{"compound": "rutile GeO₂", "space_group": "#136", "system": "aluminum atom occupying a germanium lattice site, charge 0, spin 1/2, about Cs symmetry, nucleus: Ge with 6 O at 1.83 to 1.98 Å, 1.98 Å from the atom with the most spin", "method": "HSE06", "C_Q(⁷³Ge) [MHz]": 22.7, "asymmetry parameter η": 0.33, "spin density integrated over the atom's Voronoi cell [electrons]": -0.008, "s-orbital spin population in the atom's PAW sphere [electrons]": -0.002, "atomic p spin population ρ_p (PAW sphere) [electrons]": -0.007, "d-orbital spin population in the atom's PAW sphere [electrons]": -0.002}
{"compound": "β-Si₃N₄", "space_group": "#176", "system": "germanium atom occupying a nitrogen lattice site, charge -2, spin 1/2, on the N site with 3 Si at a mean 1.74 Å, about Cs symmetry, nucleus: Ge with 3 Si at 2.19 to 2.22 Å, part of the defect, 2.19 Å from the atom with the most spin", "method": "r2SCAN on HSE06 geometries", "remark": "this charge is never the stable one", "C_Q(⁷³Ge) [MHz]": 51.0, "spin density integrated over the atom's Voronoi cell [electrons]": 0.002}